Simulation summary

near-interface C interstitial in the nitrided SiO2/4H-SiC(11-20) stack (0.9 Å into the 4H-SiC from interface 2, bonded to 1 O at charge +2, bonded to 1 N + 3 Si at charge -2) was studied in HISS (remark: one site in one model; includes a wider rearrangement of the stack; the same calculation in HSE06 missed its lab check), where its U_eff = E(q+1) + E(q−1) − 2E(q) at q = -1 equals 0.46 eV.